## MnFe2Co2 (space group Fmm2), +2.25% [010]/[001] shear strain
PBEsol results
density of states N(E) averaged over approximately E_F ± 0.2 eV: 1.254 states/eV per atom
spin polarisation of the electronic states near the Fermi level: -4.91 %
maximum spin magnetic moment on a single atom: 2.574 Bohr magnetons
strain energy per atom: 0.896 meV per atom
shearing stress (τ): 1.145 GPa

## Ti6AgAu (space group Pm-3)
PBEsol results
density of states N(E) averaged over approximately E_F ± 0.2 eV: 1.066 states/eV per atom

## body-centered cubic strontium, under biaxial strain of +1.5% in the (111) plane
r2SCAN results
density of states N(E) averaged over approximately E_F ± 0.2 eV: 1.595 states/eV per atom
average band velocity magnitude at E_F: 2.973 10⁵ m/s
strain energy per atom: 1.997 meV per atom
average in-plane stress (σ_xx + σ_yy)/2 (tensile > 0): 0.385 GPa

## S (space group P42/mnm)
HSE06+D3(BJ) results
density of states N(E) averaged over approximately E_F ± 0.2 eV: 0.289 states/eV per atom
average band velocity magnitude at E_F: 9.694 10⁵ m/s

## Cr2ZnC (space group R-3m)
HSE06 results
density of states N(E) averaged over approximately E_F ± 0.2 eV: 0.584 states/eV per atom
average band velocity magnitude at E_F: 3.908 10⁵ m/s

## Fe7InN2 (space group Fm-3m), under biaxial strain of +1.5% in the (001) plane, other dimensions fixed
HSE06 results
density of states N(E) averaged over approximately E_F ± 0.2 eV: 0.264 states/eV per atom
spin polarisation of the electronic states near the Fermi level: -30.12 %
maximum spin magnetic moment on a single atom: 3.126 Bohr magnetons

## V2CoSn (space group Immm), keeping the V2CoGa lattice
PBEsol results
density of states N(E) averaged over approximately E_F ± 0.2 eV: 0.747 states/eV per atom
average band velocity magnitude at E_F: 3.085 10⁵ m/s

## Hf3Fe (space group Cmcm), +3% biaxial strain in the (001) plane
PBEsol results
density of states N(E) averaged over approximately E_F ± 0.2 eV: 1.198 states/eV per atom
strain energy per atom: 16.36 meV per atom
average in-plane stress (σ_xx + σ_yy)/2 (tensile > 0): 4.246 GPa